Computed values

NbMo3S3Se5 (Cm, No. 8), neutral v(Se) (site 5 of 5), 24-atom cell / rVV10 / density of states within about 0.4 eV of the Fermi energy: 0.453 states/eV per atom
Sc6GeSe2S3 (C2/m, No. 12) / HISS / density of states within about 0.4 eV of the Fermi energy: 0.343 states/eV per atom
Sc8Se (P-62m), neutral Sc interstitial, 27-atom cell / DFT-HSE06 / density of states within about 0.4 eV of the Fermi energy: 0.789 states/eV per atom
TiMo2RuN4 (P-3m1, No. 164), F(N) (next to 3 Mo and 3 Ru), 1 in 16 / DFT-HSE06 / density of states within about 0.4 eV of the Fermi energy: 0.337 states/eV per atom
HfPt5Al (P4/mmm, No. 123), Ni(Pt) (11-fold site), 1 in 20 / TASK / density of states within about 0.4 eV of the Fermi energy: 0.326 states/eV per atom
Rb2NbCl4Br2 (I4/mmm) / SG4 / density of states within about 0.4 eV of the Fermi energy: 0.784 states/eV per atom
Rh2ZnIn5 (P4_2/m, No. 84), neutral In(Zn), 32-atom cell / DFT-HSE06 / density of states within about 0.4 eV of the Fermi energy: 0.270 states/eV per atom
YPo (Fm-3m, No. 225) / r2SCAN+SOC / density of states within about 0.4 eV of the Fermi energy: 0.633 states/eV per atom
Sr2PtI (P2_1/m, No. 11) / DFT-r2SCAN / density of states within about 0.4 eV of the Fermi energy: 0.396 states/eV per atom
Ni4Co8PdPt3 (P3m1, No. 156) / DFT-HSE06 / density of states within about 0.4 eV of the Fermi energy: 0.352 states/eV per atom / near-EF spin polarization: -15.72 % / max. atomic spin moment ms: 2.215 μB / mixing energy relative to NiCo2Pd and NiCo2Pt in the P3m1 structure: -26.42 meV atom⁻¹
Hf2ZrTaS8 (C2/m, No. 12), neutral v(S) (next to 2 Hf and 1 Zr), 36-atom cell / vdW-DF-cx / density of states within about 0.4 eV of the Fermi energy: 0.380 states/eV per atom
As3Se2 (R-3m, No. 166) / rMS-RPBEl / density of states within about 0.4 eV of the Fermi energy: 0.412 states/eV per atom
ordered CaNi2P0.5As1.5 (C222, No. 21), Sb(As) (4-fold site), 1 in 9 / DFT (LDA) / density of states within about 0.4 eV of the Fermi energy: 0.556 states/eV per atom
Ca5MgZn2 (Fmmm, No. 69), neutral Zn(i), 32-atom cell / DFT-r2SCAN / density of states within about 0.4 eV of the Fermi energy: 0.859 states/eV per atom
ordered Zr0.625Ti0.375N (P2/m, No. 10), neutral H(i), 32-atom cell / DFT-HSE06 / density of states within about 0.4 eV of the Fermi energy: 0.301 states/eV per atom
Zn2Pt19Ag15 (Cm, No. 8), middle pair / DFT-HSE06 / density of states within about 0.4 eV of the Fermi energy: 0.507 states/eV per atom